Computed values

Within G0W0@ωB97X-D3(BJ)//ωB97X-D3(BJ), gaseous WH4 (name: tungsten tetrahydride) (remark: not checked against measurements) is found to have an IE of occupied level 1, numbered from the top with degenerate levels merged of 8.9 eV, an IE of occupied level 2, numbered from the top with degenerate levels merged of 11.7 eV, an IE of occupied level 3, numbered from the top with degenerate levels merged of 12.0 eV, an IE of occupied level 4, numbered from the top with degenerate levels merged of 12.9 eV and an IE of occupied level 5, numbered from the top with degenerate levels merged of 13.3 eV. gaseous SiHMe2Cl (name: chlorodimethylsilane) was studied in G0W0@ωB97X-D3(BJ)//ωB97X-D3(BJ), where its IE of occupied level 1, numbered from the top with degenerate levels merged equals 11.1 eV, its IE of occupied level 2, numbered from the top with degenerate levels merged equals 11.3 eV, its IE of occupied level 3, numbered from the top with degenerate levels merged equals 12.5 eV, its IE of occupied level 4, numbered from the top with degenerate levels merged equals 12.8 eV, its IE of occupied level 5, numbered from the top with degenerate levels merged equals 14.5 eV and its IE of occupied level 6, numbered from the top with degenerate levels merged equals 15.0 eV. gaseous Rh(dmae) (name: (2-dimethylaminoethoxo)rhodium) was studied in G0W0@ωB97X-D3(BJ)//ωB97X-D3(BJ) (remark: not checked against measurements; a ground state's spin is unsure; spin-contaminated), where its IE of occupied level 1, numbered from the top with degenerate levels merged equals 6.6 eV, its IE of occupied level 2, numbered from the top with degenerate levels merged equals 6.7 eV, its IE of occupied level 3, numbered from the top with degenerate levels merged equals 7.2 eV, its IE of occupied level 4, numbered from the top with degenerate levels merged equals 7.7 eV, its IE of occupied level 5, numbered from the top with degenerate levels merged equals 9.2 eV and its IE of occupied level 6, numbered from the top with degenerate levels merged equals 9.7 eV. Within G0W0@ωB97X-D3(BJ)//ωB97X-D3(BJ), gaseous W(CO)2(N2) (name: dicarbonyl(dinitrogen)tungsten) (remark: not checked against measurements) is found to have an IE of occupied level 1, numbered from the top with degenerate levels merged of 7.4 eV, an IE of occupied level 2, numbered from the top with degenerate levels merged of 7.6 eV, an IE of occupied level 3, numbered from the top with degenerate levels merged of 7.8 eV, an IE of occupied level 4, numbered from the top with degenerate levels merged of 13.8 eV, an IE of occupied level 5, numbered from the top with degenerate levels merged of 14.3 eV and an IE of occupied level 6, numbered from the top with degenerate levels merged of 14.8 eV.